First-principles data

Formula; Symmetry; Functional; Result
Rb2SnCd2Te4; C2/m; DFT (PBEsol); static dielectric constant ε_0 23
CaF2; Fm-3m; DFT-LDA; min. optical phonon freq. at Γ (imag. as negative) 282.1 cm⁻¹